formula	case	method	remark	result
rock salt Al0.67Sc0.33N with Be on 18.8% of the cation sites and compensating vacancies on 6.25% of the N sites	stress-free, one quasi-random Al23Sc16Be9N45 cell	HSE06 on r2SCAN+rVV10 geometries	this method missed its lab check	computed band-gap energy (counting any defect levels) 2.41 eV
Ga2O3 in the amorphous phase	O atom (bonded to 3 Ga at 1.87 to 1.98 Å), defect-free, quenched sample 3	LAK on r2SCAN geometries	such values missed their lab check; a learned potential made the glass	¹⁷O C_Q 4.62 MHz
gas-phase dissociative electron attachment e⁻ + ZnMe(nPr) → Zn(nPr)⁻ + CH3	-	r2SCAN-D4//ωB97X-D3(BJ)	not checked against measurements	minimum energy thermochemically required for the reaction at 0 K 2.12 eV
dissociation of adsorbed SiBr2I2 into SiBrI2* and Br* on Si-terminated t-WSi2(112) (tetragonal)	-	rev-vdW-DF2	not checked against measurements; an adsorbate has partly split; a pose with a barely broken bond is lower	ΔE of reaction with adsorbates at infinite separation -1.18 eV